First-principles data

PET-OMAD-S (machine-learned potential) predicts that the (110) facet of Sc4Zr5 (I4/mmm) (6.7 Å film) has a surface energy of 1.13 J/m².
r²SCAN+SOC gives the (001) surface of BaIrIn2 (Cmcm) (4.0 Å film) (remark: doubtful: it includes the strain energy of another functional's geometry) a surface energy of 0.85 J/m².
LDA predicts that the (100) facet of LaBS3 (P21/m) (5.0 Å film) (remark: doubtful: it includes the strain energy of another functional's geometry) has a surface energy of 0.28 J/m².
optB88-vdW predicts that the (110) facet of YScRuAg (P4mm) (4.7 Å film) (remark: doubtful: it includes the strain energy of another functional's geometry) has a surface energy of 1.42 J/m².
r²SCAN+rVV10+SOC gives the (010) facet of Ti3Ru (Cmcm) (4.4 Å film) (remark: doubtful: it includes the strain energy of another functional's geometry) a surface energy of 2.35 J/m².
HISS+SOC predicts that the (100) facet of In5GaSb6 (C2) (6.8 Å film) (remark: doubtful: it includes the strain energy of another functional's geometry) has a surface energy of 0.53 J/m².
PBEsol gives the (10-10) facet of Zr2V3Ir (P63/mmc) (8.9 Å film) a surface energy of 2.56 J/m².
PBEsol gives the (010) facet of RbC (Pnma) (7.0 Å film) a surface energy of 0.29 J/m².
LDA gives the (10-11) facet of Pt2CuIn4 (R-3m) (3.7 Å film) (remark: doubtful: it includes the strain energy of another functional's geometry) a surface energy of 0.90 J/m².
r2SCAN gives the (100) facet of Fr4OCl2 (I4/mmm) (11.6 Å film) a surface energy of 0.08 J/m².
HSE06 gives the (110) facet of RhZnSn (F-43m) (4.3 Å film) (remark: doubtful: it includes the strain energy of another functional's geometry) a surface energy of 1.06 J/m².
LDA predicts that the (100) facet of AuSnSb2 (Cmmm) (5.9 Å film) (remark: doubtful: it includes the strain energy of another functional's geometry) has a surface energy of 0.50 J/m².